## tetragonal TiV$_5$Pd$_2$ (space group P$\bar{4}$m2, #115)
DFT (r2SCAN) results
nearest neighbours (V–V): 2.41 Å
nearest neighbours (Ti–V): 2.43 Å
nearest neighbours (V–Pd): 2.70 Å

## monoclinic Au$_3$InSn (space group P2$_1$/m, #11)
DFT (r2SCAN) results
nearest neighbours (Au–Sn): 2.73 Å
nearest neighbours (Au–In): 2.75 Å

## monoclinic Na$_3$CePa$_2$Se$_6$ (space group C2/m, #12)
r2SCAN+rVV10 results
nearest neighbours (Pa–Se): 2.92 Å
nearest neighbours (Na–Se): 2.95 Å
nearest neighbours (Ce–Se): 2.99 Å

## orthorhombic La$_2$Pd$_3$Si (space group Fmmm, #69)
DFT (r2SCAN) results
nearest neighbours (Pd–Si): 2.38 Å
nearest neighbours (La–Pd): 3.18 Å